Q: What does PBEsol give for the band of the Si-O stretch of O bonded to Ge and Si (mixed with the Ge-O stretch of O bonded to Ge and Si; one mode per cell) at the reacting site after the step Ge-O-H* + Hf(NMe2)4 → Ge-O-Hf(NMe2)3* + HNMe2 (earlier: GeCl4 binds at O-H and loses Cl as HCl, then H2O replaces the grafted group's Cl with OH, releasing HCl (three times)) on SiO₂(101) (α-cristobalite, 4.9 single silanols/nm²) (1.6 nm² cell) (remark: such values missed their lab check in r2SCAN+rVV10; the product may have lower forms)?
A: The harmonic wavenumber is 1066 cm-1.